DFT results

| Formula | Symmetry | Theory | Remark | Calculated energy band gap [eV] | lab value |
|---|---|---|---|---|---|
| BaRh5As3 | Cmcm | r2SCAN | - | 0.00 | - |
| YSbSe3 | Pnma | r2SCAN+rVV10 | - | 1.41 | - |
| CaRuO4 | Pbcn | r2SCAN | - | 0.81 | - |
| pyrochlore praseodymium stannate | - | HSE06 | 4f levels left out | 4.45 | - |
| K$_2$UTeO$_7$ | P2$_1$/c | HSE06 | - | 3.97 | - |
| barium chlorate (Ba(ClO$_3$)$_2$) | Fdd2 | HSE06 | - | 7.28 | - |
| K$_2$Cu$_4$S$_3$ | C2/m | r2SCAN | - | 0.40 | - |
| Ba4Au7SbF32 | P1 | DD-r2SCANH with spin-orbit coupling | - | 6.14 | - |
| Mg2P2Se6 | R-3 | HSE06+D3 | - | 3.00 | - |
| Pb6Se5 | C2/m | HSE06 with spin-orbit coupling | - | 0.00 | - |
| RhPtBe2 | Fm-3m | r2SCAN | - | 0.00 | - |
| K$_2$HgO$_2$ | I4/mmm | G0W0 with spin-orbit coupling | - | 4.18 | - |
| tarbuttite (zinc hydroxyphosphate) | - | HSE06 | - | 5.42 | - |
| Mg31Ru32GeP32 | Cm | PBEsol | - | 0.00 | - |
| Pm$_{15}$YSe$_8$O$_{48}$ | P1 | HSE06 | 4f levels left out | 4.83 | - |
| CdBeSe2 | I-42d | HSE06 | - | 2.77 | - |
| K$_5$CuSb$_2$ | R$\bar{3}$m | HSE06 | - | 1.50 | - |
| Ga$_2$Se$_5$ | C2/m | HSE06 | - | 1.53 | - |
| nickel(II) oxide (NiO) | Fm$\bar{3}$m | r2SCAN+U+rVV10 | - | 3.45 | band gap = 4.2 eV (probably from optical gap) |
| AgCuHgSiSe$_4$ | I$\bar{4}$ | HSEsol | - | 0.91 | - |
| BiGeTe$_3$ | R$\bar{3}$ | HSE06 | - | 1.11 | - |
| Pb$_3$ZrTi$_2$O$_9$ | Pmm2 | HSE06 | - | 3.48 | - |
| Y$_3$In$_5$ | Cmcm | r2SCAN | - | 0.00 | - |
| olivine-type NaTbGeO$_4$ | - | HSE06 | 4f levels left out | 5.46 | - |